Simulation summary

compound	symmetry	system	theory	calculated bandgap [eV]	observed
YTiO3	R3c	-	r²SCAN	0.00	YTiO3 (orthorhombic perovskite, Pnma): band gap = 1.0 eV (Mott gap)
Au1 Cl1 Te2	#1	-	PBEsol+D3(BJ)	0.00	-
Nb2 O11 Pb1 V2	#166	-	DD-RSH-CAM	4.61	-
Ge1 Mg2 Pt1 Sr1	#107	(100) surface plane, film 6.6 angstroms in thickness	HSE06	0.00	-